- GeSi2 (Imma, No. 74), -3% biaxial strain in the (001) plane, other dimensions held: DFT (PBEsol) energy relative to the unstrained cell 25.21 meV/atom, mean in-plane stress, positive in tension -6.885 GPa
- V-Au compound VAu7 (Fm-3m, No. 225): hybrid DFT (HSE06) formation energy -0.06 eV per atom